Calculations on a (112̄0)-oriented surface of Al2 Co1 in P3̄m1, No. 164 (4.1 Å thin film) with DFT-PBEsol yield a mean distance to the nearest neighbour of 2.366 Å, a distance between the film's outermost nuclei of 2.909 Å and a shortest distance between two atoms of 2.177 Å.
With DFT-PBE, we obtain for a (1 0 0)-oriented surface of Al1 As1 Ti2 in Imm2, No. 44 (3.4 Å thin film) a work function of 4.00 eV.
Calculations on AlGa7As4Sb4 in Pm with SCAN (remark: doubtful: it includes the strain energy of another functional's geometry) yield an energy of mixing from Ga2AsSb and Al2AsSb in the R3m structure of -5.074 meV/atom.
With DFT-PBEsol, we obtain for a slab model of the (100) surface of ordered W₀.₅Mo₀.₅Si₂ (~8 Å thick ({001} of the parent tetragonal lattice), outermost Si replaced by As) a density of states within about 0.2 eV of the Fermi level of 0.736 states/eV per atom.
Calculations on In2AlGaO6 in Cm with B3LYP yield a computed band gap of 4.21 eV.
With vdW-DF-cx, we obtain for ordered Na₀.₅Li₀.₅H in P4/mmm, No. 123 a volume of 11.6 Å³/atom.
With rVV10, we obtain for In_Sb (site 1 of 2) in Bi2 Ge1 Sb2 Te7 in P3m1, No. 156 (1 out of 6) (remark: doubtful) a substitution energy of -0.18 eV.
With DFT-PBEsol, we obtain for a (112̄0)-oriented surface of beryllium (Be) in P6₃/mmc, No. 194 (13.6 Å thin film) a density of states within about 0.2 eV of the Fermi level of 0.083 states/eV per atom.
With DFT-PBEsol, we obtain for the (10-11) surface of hexagonal-diamond Ge in P63/mmc (10.7 Å film, hydrogen-capped) an electron affinity of 3.75 eV.
Calculations on C4 Mo3 Ti1 in P6̄m2, No. 187 with DFT-PBEsol yield a density of states within about 0.4 eV of the Fermi level of 0.601 states/eV per atom, a spin polarisation near the Fermi level of 7.74 % and a largest spin moment on one atom of 0.311 μB.
Calculations on Al2 N4 Sc1 Y1 in Cmmm, No. 65 with DFT-PBEsol yield a computed band gap of 0.74 eV.
With SCAN, we obtain for a 2D sheet of gallium monotelluride (GaTe) an ionization energy of 5.15 eV.
With DFT-r2SCAN, we obtain for As_S in sodium lutetium sulfide (NaLuS₂) in R3̄m, No. 166 (1 out of 14) a substitution energy of 3.53 eV.
With PBEsol+SOC, we obtain for a (1 0 0)-oriented surface of ordered PtGe₀.₅Si₀.₅ in Pmn2₁, No. 31 (7.3 Å thin film) a density of states within about 0.2 eV of the Fermi level of 0.438 states/eV per atom.
With DFT-PBEsol, we obtain for a (1 1 0)-oriented surface of Cr1 N2 Ti1 in P4/mmm, No. 123 (4.2 Å thin film) a mean distance to the nearest neighbour of 1.966 Å, a distance between the film's outermost nuclei of 2.287 Å and a shortest distance between two atoms of 1.948 Å.
With DFT-PBEsol, we obtain for a (1 0 0)-oriented surface of F1 N1 Sr1 Zn1 in P4/nmm, No. 129 (7.3 Å thin film) a surface energy of 0.64 J/m2.
With DFT-PBEsol, we obtain for a 2D sheet of In6 S1 Te5 (remark: doubtful: the cell and its end members may not have kept one structure) an energy of mixing from InTe and InS as such sheets of 7.845 meV/atom.
Calculations on a (101̄0)-oriented surface of Ba1 Bi1 Na1 in P6̄2m, No. 189 (22.3 Å thin film) with RPBE yield an electron affinity of 2.21 eV.
With HSE06@PBE, we obtain for a 2D sheet of Mg1 O4 Sn3 in Amm2, No. 38 (2 layers thick) a computed band gap of 2.03 eV.
With DFT-PBE, we obtain for Pᵢ⁰ in tungsten monophosphide (WP) in P6̄m2, No. 187 (P-rich environment, 36 atoms per supercell) (remark: doubtful: it includes the strain energy of another functional's geometry) a defect formation energy of 6.01 eV.
Calculations on a 2D sheet of Br6 Cd1 Pb2 with PET-OMAD-S (machine-learned potential) (remark: doubtful: the cell and its end members may not have kept one structure) yield an energy of mixing from PbBr2 and CdBr2 as such sheets of 6.697 meV/atom.
With PBE+D3(BJ), we obtain for TaWS4 in Cm a density of states within about 0.4 eV of the Fermi level of 0.396 states/eV per atom.
Calculations on Sn_In in ordered Zn₀.₅Cd₀.₅In₂O₄ in I4̄m2, No. 119 (1 out of 8) with SevenNet-l3i5 (machine-learned potential) yield a substitution energy of 0.13 eV.
With DFT-PBEsol, we obtain for Ta2Nb2P3N in C2 a density of 9.456 g/cm³, a mean distance to the nearest neighbour of 2.409 Å, a lattice constant a of 4.555 Å, a lattice constant b of 11.10 Å, a lattice constant c of 4.548 Å and a β of the conventional cell of 91.22 °.
With DFT-HSE06, we obtain for a 2D sheet of ordered SnS₀.₅Se₁.₅ in P3̄m1, No. 164 (2 layers thick) an ionization energy of 6.56 eV.
With DFT-HSE06, we obtain for a (112̄0)-oriented surface of ordered Cd₀.₅Zn₀.₅S in R3m, No. 160 (7.9 Å thin film) an ionization energy of 6.70 eV.
With HSE06@PBE, we obtain for the (100) surface of Li2CaSiO4 in I-42m (5.0 Å film) an ionization energy of 7.87 eV.
With DFT-PBEsol, we obtain for a (001) film of OsSe2 (about 9 Å thick, with S for the outermost Se) an ionization energy of 4.96 eV.
With DFT-PBEsol, we obtain for Sn substituting for Sc in rock-salt ScN in Fm-3m (1 in 16) a lattice constant a of 4.477 Å, a mean distance from the doped site to its 6 nearest neighbours of 2.240 Å and a change in volume per atom of 0.296 %.
With DFT (LDA), we obtain for a slab model of the (100) surface of Ta1 W1 (≈8 Å thick, Ta → Nb substitution at the outermost Ta sites) a density of states within about 0.2 eV of the Fermi level of 1.040 states/eV per atom.
Calculations on a (112̄0)-oriented surface of Pb3 S1 Se1 Te1 in P3m1, No. 156 (4.4 Å thin film) with DFT-HSE06 yield a computed band gap of 2.18 eV.
When bulk As2Se3 (phase not stated) is measured, the smallest direct gap is 2.2 eV (single crystal, optical absorption and photoconduction). With HSE06@PBE, we obtain for a 2D sheet of arsenic(III) selenide (As₂Se₃) in P2₁/c, No. 14 (2 layers thick) a computed smallest direct gap of 1.994 eV.